Computed values

| Crystal | Space group | System | Method | Formation energy E_f [eV] |
|---|---|---|---|---|
| CoMoP2 | P63/mmc | neutral Co vacancy, 32-atom cell, from the pure elements | r2SCAN+rVV10 | 1.00 |
| Mg-Pt-Bi compound MgPt6Bi | P4/mmm | neutral vacant Bi site, 32-atom cell, from the pure elements | PET-OMAD-S (machine-learned potential) | 1.45 |